First-principles data

The neutral Y self-interstitial (Y(i)) in Y8Ni [P-62m] (calculated in a cell of 27 atoms) was studied in HSE, where its density of states within about 0.4 eV of the Fermi level equals 0.907 states/eV per atom.
Within GGA-PBEsol, an In dopant on an Ag site (InAg) (7-fold site) in LaAg8Te6 [R-3] (1 out of 16) is found to have a density of states within about 0.4 eV of the Fermi level of 0.193 states/eV per atom.